DFT results

According to r2SCAN, IrMn7 (I4/mmm, tetragonal) (remark: doubtful) has an enthalpy of formation of -0.19 eV/atom.
According to PBEsol, CuMgZn2 (I-4m2, tetragonal) has a bulk modulus K of 85 GPa.